| compound | system | functional | remark | result |
|---|---|---|---|---|
| a-InGaO (In:Ga = 1:1) | O atom (bonded to 1 In and 2 Ga; 3.83 Å from the defect) at interstitial H (charge -1; as H on metal; nearest metals In at 1.8 Å, Ga at 2.9 Å, Ga at 3.0 Å, Ga at 3.2 Å and Ga at 3.3 Å) | LAK on r2SCAN geometries | such values missed their lab check; a learned potential made the glass; usually not the lowest form at this charge | C_Q(¹⁷O) 5.19 MHz |
| amorphous In-Ga oxide (In:Ga = 3:1) | O atom (bonded to 3 In and 1 Ga; 2.67 Å from the defect) at interstitial H (charge -1; as a hydroxyl; nearest metals In at 2.6 Å, In at 2.6 Å, In at 3.0 Å, In at 3.0 Å and Ga at 3.2 Å) | HSE06 on r2SCAN geometries | such values missed their lab check; a learned potential made the glass; it may ionize in a larger cell; metals trap two of the electrons, and in HSE06 such forms are almost never as stable as charge +1; includes a lasting rearrangement of the glass | C_Q(¹⁷O) 2.95 MHz |
| amorphous In-Ga-Zn oxide (In:Ga:Zn = 3:2:1) | O atom (bonded to 1 In and 2 Ga; 3.93 Å from the defect) at an O vacancy (charge +2; the missing O was bonded to 1 In and 2 Ga; nearest metals In at 1.9 Å, Ga at 2.2 Å, Ga at 2.7 Å, Ga at 3.4 Å and Ga at 3.5 Å) | HSE06 on r2SCAN geometries | such values missed their lab check; a learned potential made the glass; includes a lasting rearrangement of the glass | C_Q(¹⁷O) 4.23 MHz |
| amorphous indium gallium zinc oxide with an atomic ratio of In:Ga:Zn = 4:1:1 | O atom (bonded to 4 In; 3.97 Å from the defect) at an O vacancy holding two H (charge 0; as two H on metals; the missing O was bonded to 3 In; nearest metals In at 2.1 Å, In at 2.2 Å, In at 2.2 Å, In at 3.0 Å and In at 3.4 Å) | LAK on r2SCAN geometries | such values missed their lab check; a learned potential made the glass | C_Q(¹⁷O) 2.82 MHz |
| InGaZnO4 with an amorphous structure | O atom (bonded to 2 Ga and 1 Zn; 2.82 Å from the defect) at an O vacancy holding one H (charge -1; as H on metal; the missing O was bonded to 1 Ga and 3 Zn; nearest metals Zn at 1.6 Å, Zn at 1.8 Å, Ga at 1.9 Å, Zn at 2.0 Å and In at 3.4 Å) | HSE06 on r2SCAN geometries | such values missed their lab check; a learned potential made the glass; metals trap two of the electrons, and in HSE06 such forms are almost never as stable as charge +1 | C_Q(¹⁷O) 3.22 MHz |
| a-InZnO (In:Zn = 5:1) | O atom (bonded to 3 In; 2.86 Å from the defect) at interstitial H (charge -1; as H on metal; nearest metals In at 1.9 Å, In at 2.0 Å, In at 2.9 Å, In at 3.1 Å and In at 3.3 Å) | HSE06 on r2SCAN geometries | such values missed their lab check; a learned potential made the glass; usually not the lowest form at this charge; includes a lasting rearrangement of the glass | C_Q(¹⁷O) 4.74 MHz |
| amorphous In-Ga-Zn oxide (In:Ga:Zn = 2:3:1) | O atom (bonded to 2 In and 1 Ga; 2.33 Å from the defect) at interstitial H (charge +1; as a hydroxyl; nearest metals Ga at 2.5 Å, In at 2.6 Å, In at 2.8 Å, In at 2.8 Å and In at 3.1 Å) | HSE06 on r2SCAN geometries | such values missed their lab check; a learned potential made the glass | C_Q(¹⁷O) 5.29 MHz |
| amorphous In-Ga oxide (In:Ga = 1:2) | O atom (of a hydroxyl; neighbours Ga at 1.86 Å (which has 4 O), In at 2.26 Å (5 O); H at 0.986 Å; 0.99 Å from the defect) at interstitial H (charge -1; as a hydroxyl; nearest metals Ga at 2.4 Å, In at 2.7 Å, Ga at 2.8 Å, Ga at 3.1 Å and Ga at 3.2 Å) | r2SCAN | such values missed their lab check; a learned potential made the glass; metals trap two of the electrons, and in HSE06 such forms are almost never as stable as charge +1; includes a lasting rearrangement of the glass | C_Q(¹⁷O) 6.54 MHz; quadrupolar asymmetry parameter ηQ 0.67 |
| amorphous indium gallium zinc oxide with an atomic ratio of In:Ga:Zn = 5:1:6 | O atom (bonded to 3 In and 1 Zn; 3.14 Å from the defect) at an O vacancy holding one H (charge +1; as H on metal; the missing O was bonded to 2 In and 2 Zn; nearest metals Zn at 2.0 Å, In at 2.1 Å, In at 2.1 Å, Ga at 3.7 Å and Ga at 3.7 Å) | LAK on r2SCAN geometries | such values missed their lab check; a learned potential made the glass; includes a lasting rearrangement of the glass | C_Q(¹⁷O) 1.46 MHz |
| amorphous indium gallium zinc oxide with an atomic ratio of In:Ga:Zn = 5:1:3 | O atom (bonded to 2 In and 1 Zn; 3.85 Å from the defect) at an O vacancy holding one H (charge -1; as H on metal; the missing O was bonded to 4 In; nearest metals In at 1.8 Å, In at 1.9 Å, In at 2.1 Å, In at 2.8 Å and Ga at 3.7 Å) | r2SCAN | such values missed their lab check; a learned potential made the glass; it may ionize in a larger cell; metals trap two of the electrons, and in HSE06 such forms are almost never as stable as charge +1 | C_Q(¹⁷O) 3.01 MHz; quadrupolar asymmetry parameter ηQ 0.56 |
| a-GaZnO (Ga:Zn = 2:1) | O atom (bonded to 3 Ga and 1 Zn; to 2 Ga and 2 Zn without the defect; 2.22 Å from the defect) at an O vacancy (charge +2; the missing O was bonded to 2 Ga and 2 Zn; nearest metals Ga at 2.1 Å, Ga at 2.3 Å, Zn at 2.4 Å, Zn at 2.7 Å and Ga at 3.6 Å) | LAK on r2SCAN geometries | such values missed their lab check; a learned potential made the glass | C_Q(¹⁷O) 2.87 MHz |
| a-GaZnO (Ga:Zn = 5:1) | O atom (bonded to 2 Ga and 1 Zn; 2.86 Å from the defect) at an O vacancy holding one H (charge +1; as H on metal; the missing O was bonded to 3 Ga; nearest metals Ga at 1.9 Å, Ga at 2.0 Å, Ga at 2.1 Å, Ga at 3.0 Å and Ga at 3.5 Å) | r2SCAN | such values missed their lab check; a learned potential made the glass | C_Q(¹⁷O) 5.85 MHz; quadrupolar asymmetry parameter ηQ 0.42 |